When the reaction [C4H10O3P]* + Mo(cht)(CO)3 → [C4H10O3P]Mo(cht)(CO)2* + CO (Mo(cht)(CO)3 = tricarbonyl(cycloheptatriene)molybdenum) at a full inhibitor layer of butylphosphonic acid (bound by BuPO3H2 + OH* → PC4H10O3* + H2O; 3.4 per nm²) on amorphous SiO2 with 4.1 OH/nm² (1.45 nm² supercell, gas pressure 10 Pa) is calculated with transition-state theory on rev-vdW-DF2//r2SCAN+rVV10 (remark: not checked against measurements; a spectator ligand has slipped on or left its metal; an unconfirmed saddle; one patch of a glass that a learned potential made; the separated products may be too high; the slab has a lower form; with estimated vibrations), the log10(r_net / s⁻¹) per site at 150 °C, competing reactions neglected is -17.8, the log10(r_net / s⁻¹) per site at 250 °C, competing reactions neglected is -14.5 and the log10(r_net / s⁻¹) per site at 350 °C, competing reactions neglected is -12.3.